* Lu3Ga5O12 in Ia-3d, Ga on Lu's site: r²SCAN with HSE06 band edges (remark: further charges may be stable) FWHM at 300 K of the luminescence from electron capture by a centre of charge +1 0.66 eV
* m-ZrO₂, La–Sc complex (La_Zr–Sc_Zr): HSE spin magnetic moment in the -2 charge state 0 μ_B
* AlTaO₄(010) in C2/m, AlTaO₄ termination above AlTaO₄, from the bulk band edges: r²SCAN electron affinity (EA) 2.64 eV
* NbCrGe(112̄1) in P6̄2m, CrGe termination above Nb: r²SCAN workfunction 4.52 eV